We ran DFT (r2SCAN) on CrGeMn2Se6 [No. 146] and found that its atomic volume is 21.2 Å3/atom.